We ran r²SCAN on Rh4 Sn4 Y3 [Immm, no. 71] and found that its interband ε2 at 3 eV is 10 and its interband ε2 at 5 eV is 8.8.
We ran r²SCAN on Hf3Ni4Si2 [P-62m] and found that its interband ε2 at 0.5 eV is 33, its interband ε2 at 0.75 eV is 26, its interband ε2 at 1 eV is 25, its interband ε2 at 1.25 eV is 24, its interband ε2 at 1.5 eV is 25 and its interband ε2 at 2 eV is 26.
We ran r²SCAN on LiNdGe2 [Pnma] and found that its interband ε2 at 0.5 eV is 17, its interband ε2 at 0.75 eV is 19, its interband ε2 at 1 eV is 21, its interband ε2 at 1.25 eV is 16, its interband ε2 at 1.5 eV is 17 and its interband ε2 at 2 eV is 17.
We ran r²SCAN on Ir1 Mg3 Si3 [C2/m, no. 12] and found that its interband ε2 at 3 eV is 18 and its interband ε2 at 5 eV is 8.4.
When Ir1 Sn8 Sr2 [P4/mmm, no. 123] is calculated with r²SCAN, the interband ε2 at 0.5 eV is 104, the interband ε2 at 0.75 eV is 92, the interband ε2 at 1 eV is 78, the interband ε2 at 1.25 eV is 54, the interband ε2 at 1.5 eV is 40 and the interband ε2 at 2 eV is 24.
When Cr1 Ir3 [Pm-3m, no. 221] is calculated with r²SCAN, the interband ε2 at 0.5 eV is 46, the interband ε2 at 0.75 eV is 35, the interband ε2 at 1 eV is 33, the interband ε2 at 1.25 eV is 44, the interband ε2 at 1.5 eV is 35 and the interband ε2 at 2 eV is 38.
We ran r²SCAN+rVV10 on Br5 Na2 Sn1 [Cmcm, no. 63] and found that its interband ε2 at 3 eV is 0.76 and its interband ε2 at 5 eV is 2.6.
We ran r²SCAN on In1 Pd12 Sn3 [P4/mmm, no. 123] and found that its interband ε2 at 3 eV is 11 and its interband ε2 at 5 eV is 5.3.